{"formula": "PbMnPuO₆", "sg": "#163", "xc": "r2SCAN shifted to the HSE06 gap", "static refractive index n(0)": 2.48, "clamped-ion dielectric permittivity ε(∞)": 6.16, "n(589 nm)": 2.83, "birefringence in the long-wavelength limit": 0.194, "birefringence (λ = 589 nm)": 0.199, "direct optical absorption onset E_onset at 1 μm⁻¹ [eV]": 2.15}
{"formula": "FeClO₂", "sg": "#13", "xc": "r2SCAN+U shifted to the HSE06 gap", "static refractive index n(0)": 2.57, "clamped-ion dielectric permittivity ε(∞)": 6.59, "n(589 nm)": 2.90, "birefringence in the long-wavelength limit": 1.019, "birefringence (λ = 589 nm)": 1.307, "direct optical absorption onset E_onset at 1 μm⁻¹ [eV]": 2.29}
{"formula": "Ba₂PdUS₆", "sg": "#12", "xc": "r2SCAN+rVV10 shifted to the HSE06 gap", "static refractive index n(0)": 3.04, "clamped-ion dielectric permittivity ε(∞)": 9.27, "n(589 nm)": 3.54, "birefringence in the long-wavelength limit": 0.210, "birefringence (λ = 589 nm)": 0.814, "direct optical absorption onset E_onset at 1 μm⁻¹ [eV]": 1.54}
{"formula": "C₂₀H₂₀Cl₂N₂O₄", "sg": "#2", "xc": "r2SCAN+rVV10 shifted to the HSE06 gap", "static refractive index n(0)": 1.81, "clamped-ion dielectric permittivity ε(∞)": 3.28, "n(589 nm)": 1.89, "birefringence in the long-wavelength limit": 0.350, "birefringence (λ = 589 nm)": 0.453, "direct optical absorption onset E_onset at 1 μm⁻¹ [eV]": 3.25}
{"formula": "C₁₄H₁₄N₄O₂", "sg": "#2", "xc": "r2SCAN+rVV10 shifted to the HSE06 gap", "static refractive index n(0)": 1.77, "clamped-ion dielectric permittivity ε(∞)": 3.12, "n(589 nm)": 1.81, "birefringence in the long-wavelength limit": 0.234, "birefringence (λ = 589 nm)": 0.258, "Abbe value": 26}
{"formula": "K2TlF3", "sg": "C2/m", "xc": "r2SCAN shifted to the HSE06 gap", "static refractive index n(0)": 1.64, "clamped-ion dielectric permittivity ε(∞)": 2.69, "n(589 nm)": 1.67, "birefringence in the long-wavelength limit": 0.019, "birefringence (λ = 589 nm)": 0.025, "Abbe value": 30}
{"formula": "Na₃RhF₇", "sg": "#8", "xc": "r2SCAN shifted to the HSE06 gap", "static refractive index n(0)": 1.60, "clamped-ion dielectric permittivity ε(∞)": 2.56, "n(589 nm)": 1.93, "birefringence in the long-wavelength limit": 0.155, "birefringence (λ = 589 nm)": 0.775, "direct optical absorption onset E_onset at 1 μm⁻¹ [eV]": 2.15}
{"formula": "ordered Mg₀.₅Hg₀.₅Te", "sg": "#115", "xc": "r2SCAN+rVV10 shifted to the HSE06 gap", "static refractive index n(0)": 2.76, "clamped-ion dielectric permittivity ε(∞)": 7.61, "n(589 nm)": 3.21, "birefringence in the long-wavelength limit": 0.028, "birefringence (λ = 589 nm)": 0.026, "direct optical absorption onset E_onset at 1 μm⁻¹ [eV]": 1.46}
{"formula": "Sr2MnPaO6", "sg": "I4/mmm", "xc": "r2SCAN+U shifted to the HSE06 gap", "static refractive index n(0)": 2.02, "clamped-ion dielectric permittivity ε(∞)": 4.08, "n(589 nm)": 2.07, "birefringence in the long-wavelength limit": 0.079, "birefringence (λ = 589 nm)": 0.098, "Abbe value": 27}
{"formula": "Na2TlRhCl6", "sg": "R3", "xc": "r2SCAN+rVV10 shifted to the HSE06 gap", "static refractive index n(0)": 1.95, "clamped-ion dielectric permittivity ε(∞)": 3.79, "n(589 nm)": 2.04, "birefringence in the long-wavelength limit": 0.015, "birefringence (λ = 589 nm)": 0.023, "Abbe value": 12}
{"formula": "RbKRuF₆", "sg": "#149", "xc": "r2SCAN shifted to the HSE06 gap", "static refractive index n(0)": 1.46, "clamped-ion dielectric permittivity ε(∞)": 2.12, "n(589 nm)": 1.47, "birefringence in the long-wavelength limit": 0.016, "birefringence (λ = 589 nm)": 0.018, "direct optical absorption onset E_onset at 1 μm⁻¹ [eV]": 2.60}
{"formula": "RbLiNbF6", "sg": "P-31c", "xc": "r2SCAN shifted to the HSE06 gap", "static refractive index n(0)": 1.44, "clamped-ion dielectric permittivity ε(∞)": 2.07, "n(589 nm)": 1.45, "birefringence in the long-wavelength limit": 0.002, "birefringence (λ = 589 nm)": 0.002, "direct optical absorption onset E_onset at 1 μm⁻¹ [eV]": 7.24}
{"formula": "MgMnSnCl₆", "sg": "#163", "xc": "r2SCAN+U+rVV10 shifted to the HSE06 gap", "static refractive index n(0)": 1.95, "clamped-ion dielectric permittivity ε(∞)": 3.79, "n(589 nm)": 2.01, "birefringence in the long-wavelength limit": 0.001, "birefringence (λ = 589 nm)": 0.003, "Abbe value": 20}
{"formula": "GdBiO₃", "sg": "#8", "xc": "r2SCAN shifted to the HSE06 gap", "static refractive index n(0)": 2.09, "clamped-ion dielectric permittivity ε(∞)": 4.37, "n(589 nm)": 2.15, "birefringence in the long-wavelength limit": 0.044, "birefringence (λ = 589 nm)": 0.045, "Abbe value": 25}
{"formula": "K₂CePuO₄", "sg": "#10", "xc": "r2SCAN+U shifted to the HSE06 gap", "static refractive index n(0)": 1.97, "clamped-ion dielectric permittivity ε(∞)": 3.87, "n(589 nm)": 2.09, "birefringence in the long-wavelength limit": 0.200, "birefringence (λ = 589 nm)": 0.299, "direct optical absorption onset E_onset at 1 μm⁻¹ [eV]": 2.38}
{"formula": "RbMoF₆", "sg": "#71", "xc": "r2SCAN+U shifted to the HSE06 gap", "static refractive index n(0)": 1.39, "clamped-ion dielectric permittivity ε(∞)": 1.94, "n(589 nm)": 1.41, "birefringence in the long-wavelength limit": 0.010, "birefringence (λ = 589 nm)": 0.009, "direct optical absorption onset E_onset at 1 μm⁻¹ [eV]": 5.78}
{"formula": "Cs₂SrPa₂O₇", "sg": "#139", "xc": "r2SCAN shifted to the HSE06 gap+SOC", "static refractive index n(0)": 1.87, "clamped-ion dielectric permittivity ε(∞)": 3.50, "n(589 nm)": 1.90, "birefringence in the long-wavelength limit": 0.056, "birefringence (λ = 589 nm)": 0.058, "Abbe value": 41}
{"formula": "Li₃Sc₂(PO₄)₃", "sg": "#14", "xc": "r2SCAN shifted to the HSE06 gap", "static refractive index n(0)": 1.62, "clamped-ion dielectric permittivity ε(∞)": 2.64, "n(589 nm)": 1.64, "birefringence in the long-wavelength limit": 0.013, "birefringence (λ = 589 nm)": 0.014, "Abbe value": 61}
{"formula": "K₂(HCO₃)F·H₂O", "sg": "#11", "xc": "r2SCAN shifted to the HSE06 gap", "static refractive index n(0)": 1.45, "clamped-ion dielectric permittivity ε(∞)": 2.11, "n(589 nm)": 1.46, "birefringence in the long-wavelength limit": 0.116, "birefringence (λ = 589 nm)": 0.120, "Abbe value": 79}
{"formula": "NaZr2(AsO4)3", "sg": "R-3c", "xc": "r2SCAN shifted to the HSE06 gap", "static refractive index n(0)": 1.69, "clamped-ion dielectric permittivity ε(∞)": 2.86, "n(589 nm)": 1.71, "birefringence in the long-wavelength limit": 0.007, "birefringence (λ = 589 nm)": 0.006, "Abbe value": 45}
{"formula": "CaMg₂BiP", "sg": "#156", "xc": "r2SCAN shifted to the HSE06 gap+SOC", "static refractive index n(0)": 3.06, "clamped-ion dielectric permittivity ε(∞)": 9.39, "n(589 nm)": 3.74, "birefringence in the long-wavelength limit": 0.109, "birefringence (λ = 589 nm)": 0.149, "direct optical absorption onset E_onset at 1 μm⁻¹ [eV]": 1.49}
{"formula": "ordered Ba₀.₅Sr₀.₅CuO₂", "sg": "#38", "xc": "r2SCAN shifted to the HSE06 gap", "static refractive index n(0)": 2.20, "clamped-ion dielectric permittivity ε(∞)": 4.83, "n(589 nm)": 2.37, "birefringence in the long-wavelength limit": 0.832, "birefringence (λ = 589 nm)": 1.156, "direct optical absorption onset E_onset at 1 μm⁻¹ [eV]": 3.25}
{"formula": "CaO₂", "sg": "#15", "lab value": "CaO2 (tetragonal, I4/mmm): refractive index 1.895 (at 589 nm)", "xc": "r2SCAN shifted to the HSE06 gap", "static refractive index n(0)": 1.75, "clamped-ion dielectric permittivity ε(∞)": 3.05, "n(589 nm)": 1.76, "birefringence in the long-wavelength limit": 0.189, "birefringence (λ = 589 nm)": 0.199, "Abbe value": 55}
{"formula": "K₃PaF₇", "sg": "#8", "xc": "r2SCAN shifted to the HSE06 gap", "static refractive index n(0)": 1.43, "clamped-ion dielectric permittivity ε(∞)": 2.04, "n(589 nm)": 1.44, "birefringence in the long-wavelength limit": 0.006, "birefringence (λ = 589 nm)": 0.006, "Abbe value": 51}